DFT results

Task: estimate the DFT (r2SCAN) result for a Na interstitial defect (Na_i) in orthorhombic Lu2Mo3O12.
Answer: change of the cell's net moment with one Na atom added 0.00 μB

Task: estimate the DFT (r2SCAN) result for a Na interstitial defect (Na_i) in rhombohedral MgCdO2 (space group R-3m).
Answer: change of the cell's net moment with one Na atom added 0.00 μB